Simulation summary

[DFT-PBE] monoclinic NaCuF4 in P21/c: magnetic moment per atom = 0.00 μB/atom
[DFT-PBE] rhombohedral CuCr2S3Cl in R-3m: magnetic moment per atom = 0.00 μB/atom; vs experiment: CuCr2S3Cl (spinel, Fd-3m): saturation moment per atom = 0.734 μB
[DFT-HSE06] wakefieldite (yttrium orthovanadate): calculated smallest direct gap = 4.49 eV; vs experiment: optical gap = 4.0 eV (absorption edge, approximate)
[PBEsol+DMFT at 600 K] monoclinic Mn(OH)3 (manganese(III) hydroxide) in Cc, double counting: following, kelvin: 600: minimum of the magnetic-ion character at the VBM and at the CBM (DMFT, 0 if gapless or if the gap is set by a wide band) = 66 %
[r2SCAN+rVV10] tetragonal Si2O3Br2 in I41: theoretical density = 3.12 g cm⁻³, energy relative to competing phases = 44 meV atom⁻¹, E_coh per atom = 5.26 eV per atom
[r2SCAN+rVV10] orthorhombic Rb2TlTaS4 in Ama2: volume = 30.4 Å³/atom
[DFT-HSE06] orthorhombic Fe2Se3 (iron(III) selenide) in Pmmn: calculated smallest direct gap = 1.87 eV
[r2SCAN+U+rVV10] MoBr2Cl in C2/c: magnetic moment per atom = 0.75 μB/atom
[DFT-r2SCAN] orthorhombic TaRhPt2 in Cmcm: calculated band gap = 0.00 eV
[r2SCAN+U] triclinic K13Fe4O17 in P-1: theoretical density = 2.78 g cm⁻³, energy relative to competing phases = 66 meV atom⁻¹
[DFT-r2SCAN] tetragonal Ti2MnCu in P4/nmm: largest atomic magnetic moment = 0.54 Bohr magnetons, magnetic polarization J = 0.00 T, modulus of the electron spin polarization P(EF) = 0.0 %, energy change from FM to the most stable non-FM ordering = -23 meV per magnetic atom
[r2SCAN+U] cubic Ra2TiTcO6 in Fm-3m: ΔEf = -2.83 eV per atom
[DFT-r2SCAN] NaLi2Zn3P3 in R3m: calculated smallest direct gap = 1.63 eV
[r2SCAN+rVV10] orthorhombic Cs2PdSe4 in Ibam: volume = 34.2 Å³/atom
[r2SCAN+rVV10] orthorhombic CsMnCu3As2 in Pnma: volume = 19.8 Å³/atom
[DFT-r2SCAN] monoclinic Na3Co2FeO6 in C2/m: volume = 9.7 Å³/atom
[DFT-r2SCAN] Zr3N4 in Pnma: theoretical density = 6.62 g cm⁻³, energy relative to competing phases = 70 meV atom⁻¹, E_coh per atom = 6.91 eV per atom; vs experiment: Zr3N4 (phase not stated): density = 5.9 g/cm³
[HSEsol] orthorhombic Rb2MoSe4 in Pnma: calculated band gap = 1.58 eV
[DFT-r2SCAN] Lu2Au2In in P4/mbm: volume = 22.1 Å³/atom
[r2SCAN+U] monoclinic Fe2V4O13 (iron tetrapolyvanadate) in P21/c: G-modulus = 28.7 GPa, E = 71 GPa
[r2SCAN+U] trigonal NbMo2F9 in P-3m1: theoretical density = 3.60 g cm⁻³, energy relative to competing phases = 94 meV atom⁻¹
[r2SCAN+U+rVV10] β-chromium oxyhydroxide in Pmn21: calculated band gap = 2.87 eV; vs experiment: CrO(OH) (phase not stated): optical gap = 3.0 eV (n-type inner layer of passive film on Cr, pH 8.5 buffer, photocurrent spectroscopy)
[DFT-r2SCAN] cubic NaMn3V4O12 in Im-3: theoretical density = 4.93 g cm⁻³, energy relative to competing phases = 12 meV atom⁻¹, E_coh per atom = 5.61 eV per atom, electronic density of states at the Fermi level N(EF) = 0.29 per eV per atom
[DFT-HSE06] tetragonal Pt2TeI2 in I-4m2: calculated band gap = 1.25 eV
[DFT-PBE] Sc2AlSi2 in I4/mmm: ΔEf = -0.29 eV per atom
[DFT-r2SCAN] rhombohedral Ca2HfTiO6 in R3: volume = 12.8 Å³/atom
[DFT-PBE] Rb2Pd in Fm-3m: theoretical density = 3.31 g cm⁻³, energy relative to competing phases = 100 meV atom⁻¹, E_coh per atom = 1.65 eV per atom
[DFT-r2SCAN] tetragonal BaThV2O8 in I-4m2: volume = 15.7 Å³/atom
[DFT-PBE] CsHg2AlS4 in I-42d: calculated band gap = 2.59 eV
[DFT-r2SCAN] tetragonal LiTlCoS2 in I-4m2: largest atomic magnetic moment = 2.25 Bohr magnetons, magnetic polarization J = 0.00 T, energy change from FM to the most stable non-FM ordering = -115 meV per magnetic atom
[PBEsol+DMFT at 600 K, paramagnetic] cubic HgCr2S4 (mercury chromium sulfide) in Fd-3m, double counting: following, kelvin: 600: DMFT band gap in the paramagnetic phase = 1.5 eV, largest long-time local moment (z component, paramagnetic DMFT) = 3.1 Bohr magnetons, largest DMFT instantaneous on-site magnetic moment (z component) = 3.33 Bohr magnetons; vs experiment: HgCr2S4 (spinel, Fd-3m): optical gap = 1.4 eV (298 K)
[HSEsol] rhombohedral LuInN2 in R-3m: volume = 12.7 Å³/atom